DFT results

tetragonal BaO6PbTi2 (P4mm, no. 99) / PBEsol+U (remark: doubtful) / reciprocal of the direction-averaged inverse hole effective mass: 1.570 m0